When the band of the Si-O stretch of OH bonded to Si (mixed with the bend of OH bonded to Si; motion of the slab's own bonds; the lower in wavenumber of 2 such; 2 modes per cell) at the reacting site before the step O-SiMe3* + SiH2Cl2 → O-SiH2Cl* + SiMe3Cl (earlier: SiMe3(NMe2) binds at O-H and loses NMe2 as HNMe2) on α-cristobalite SiO$_2$(101) with a single-silanol density of 4.9 nm⁻² (A$_{cell}$ = 1.6 nm²) is calculated with r2SCAN+rVV10 (remark: not checked against measurements), the infrared intensity (per cell, field normal to the surface) is 200 km/mol.